Formula & Case & Functional & Result \\
\hline
first intermediate on the Si–N cleavage pathway for HF2⁻ attack on the SiN_x model cluster Si(NH2)(OH)2-NH2 in water & 3 further explicit waters, etchant at 1 mol/L, associative path; at this point: adduct & ωB97M-V/SMD//B3LYP-D4 & Wiberg bond index of the Si–N bond to the leaving group 0.73; net atomic charge of the silicon centre from intrinsic atomic orbitals 1.85 e; leaving N atom charge (IAO) -1.02 e; Wiberg bond index of the newly formed Si–F bond 0.49 \\
second intermediate in the aqueous cleavage of the Si-N bond of Si(NH2)3-N(SiH3)2 (a cluster model of silicon nitride) by acid hydrolysis with H3O⁺ & 3 further explicit waters, etchant at 1 mol/L, associative path; at this point: adduct & ωB97M-V/SMD//B3LYP-D4 & Wiberg bond index of the Si–N bond to the leaving group 0.67; net atomic charge of the silicon centre from intrinsic atomic orbitals 1.73 e; leaving N atom charge (IAO) -1.34 e; Wiberg bond index of the newly formed Si–O bond 0.77 \\
the first intermediate in the aqueous cleavage of the Si-N bond of Si(NH2)2F-NHSiH3 (a cluster model of silicon nitride) by water (helped by acetic acid) & 3 further explicit waters, etchant at 1 mol/L, associative path; at this point: adduct & ωB97M-V/SMD//B3LYP-D4 & Wiberg bond index of the Si–N bond to the leaving group 0.78; net atomic charge of the silicon centre from intrinsic atomic orbitals 1.81 e; leaving N atom charge (IAO) -1.18 e; Wiberg bond index of the newly formed Si–O bond 0.42 \\
fourth transition state in the aqueous cleavage of the Si-N bond of Si(NHSiH3)(NH2)2-NH2 (a cluster model of silicon nitride) by acid hydrolysis with H3O⁺ & 3 further explicit waters, etchant at 1 mol/L, associative path; at this point: Si-N breaks & ωB97M-V/SMD//B3LYP-D4 & Wiberg bond index of the Si–N bond to the leaving group 0.10; net atomic charge of the silicon centre from intrinsic atomic orbitals 1.81 e; leaving N atom charge (IAO) -0.85 e \\
first transition state in the aqueous cleavage of the Si-N bond of Si(OH)3-NHSiH3 (a cluster model of silicon nitride) by water (helped by NH4⁺) & 3 further explicit waters, etchant at 1 mol/L, associative path; at this point: Si-O forms and H transfer & ωB97M-V/SMD//B3LYP-D4 & Wiberg bond index of the Si–N bond to the leaving group 0.45; net atomic charge of the silicon centre from intrinsic atomic orbitals 1.84 e; leaving N atom charge (IAO) -0.94 e; WBI(Si–O, forming) 0.31 \\
first intermediate in the aqueous cleavage of the Si-N bond of SiH2(NH2)-NHSiH3 (a cluster model of hydrogen-rich nitride or polysilazane) by acid hydrolysis with H3O⁺ & 3 further explicit waters, etchant at 1 mol/L, associative path; at this point: adduct & ωB97M-V/SMD//B3LYP-D4 & Wiberg bond index of the Si–N bond to the leaving group 0.78; net atomic charge of the silicon centre from intrinsic atomic orbitals 1.24 e; leaving N atom charge (IAO) -1.17 e; Wiberg bond index of the newly formed Si–O bond 0.40 \\
second transition state in the aqueous cleavage of the Si-N bond of Si(NH2)2F-NHSiH3 (a cluster model of silicon nitride) by F⁻ & 4 further explicit waters, etchant at 1 mol/L, associative path; at this point: 2 H transfers & ωB97M-V/SMD//B3LYP-D4 & Wiberg bond index of the Si–N bond to the leaving group 0.69; net atomic charge of the silicon centre from intrinsic atomic orbitals 1.79 e; leaving N atom charge (IAO) -1.17 e \\
aqueous SiF3-NH2 & before any attack on the bond shown by the dash & ωB97M-V/SMD//B3LYP-D4 & Wiberg bond index of the Si–N bond to the leaving group 0.90; net atomic charge of the silicon centre from intrinsic atomic orbitals 2.10 e; leaving N atom charge (IAO) -1.08 e; energy of the highest occupied molecular orbital -10.824 eV; lowest unoccupied molecular orbital (LUMO) energy (state may be diffuse) 0.757 eV \\